We ran DFT (PBEsol) on Pt2In3 in P-3m1 and found that its electronic DOS in a window of about ±0.2 eV centered on the Fermi energy is 0.227 states/eV per atom. We ran WC on a Sb dopant on a Bi site in orthorhombic Bi2ZnK4 in C2221, no. 20 (substituted fraction x = 1/8) (remark: doubtful: it includes the strain energy of another functional's geometry) and found that its substitution energy E_sub is -0.21 eV. We ran DFT-LDA on an atomically thin sheet of monoclinic VHf2S3Se3 in Cm, no. 8 (thickness of 2 layers) and found that its electronic DOS in a window of about ±0.2 eV centered on the Fermi energy is 0.534 states/eV per atom, its spin polarization near the Fermi level is 90.23 % and its largest on-site spin moment is 1.157 μB. When tetragonal ZnRu2Y3 in P4/mmm, no. 123 is calculated with DFT (PBEsol) (remark: without LO-TO splitting), the highest-frequency Γ mode without LO–TO splitting is 214 cm⁻¹. We ran DFT-LDA on a hexagonal TiZr2N(11-20) slab in P63/mmc, no. 194 (t_film = 7.9 Å) (remark: doubtful: it includes the strain energy of another functional's geometry) and found that its γ_surf is 2.14 J m-2. We ran HISS on the (10-10) surface of Ni5Al in P-62m (14.9 Å film) and found that its computed E_gap is 0.00 eV. When neutral interstitial Zr in trigonal ordered Hf0.5Zr1.5N in P-3m1, no. 164 (36-atom supercell) is calculated with r2SCAN meta-GGA, the electronic DOS in a window of about ±0.4 eV centered on the Fermi energy is 0.596 states/eV per atom. When hexagonal Mn3Ta2Si in P63/mmc, no. 194 is calculated with PBEsol+DMFT, the computed E_gap is 0.00 eV.